First-principles data

At the DFT (PBEsol) level, Ti3Zn in Pmm2 shows an E_form of -0.04 eV/atom.
According to DFT-LDA, AsB3O6 in No. 5 (under uniaxial strain of +1% in the [001] direction) has an electron effective mass of 1.26 m0.
At the DFT (PBE) level, vacancy-ordered double perovskite SnRb2Cl6 in No. 225 (remark: doubtful: it includes the strain energy of another functional's geometry) shows an E_form of -1.52 eV/atom. Measurements on SnRb2Cl6 (Fm-3m) find a formation enthalpy of -1529 kJ/mol (single crystal, 298 K).
At the PET-MAD-S 1.6 (machine-learned potential) level, ScGa6InN8 in No. 111 (remark: without LO-TO splitting) shows a highest phonon wavenumber at q = 0 (without LO–TO splitting) of 704 cm^-1.